First-principles data

bare (0001) surface of α-Al<sub>2</sub>O<sub>3</sub>, surface Al atom (bonded to 3 O, and to Cl of the adsorbate; 0.5 Å above the adsorbate-free surface's top heavy atom) beside reacted SiH3Cl (split into SiH3 (on O) and Cl (on Al)), adsorption density 0.73 nm⁻² / r²SCAN ΔSCF on r²SCAN+rVV10 geometries (remark: its lab check passed, but had no case like this; other products may be lower) / Al 2p3/2 CLS relative to the substrate component: -0.86 eV / ΔBE_initial(Al 2p3/2) vs. substrate peak: -1.19 eV / core-hole screening contribution to the Al 2p3/2 BE shift relative to the substrate signal: 0.33 eV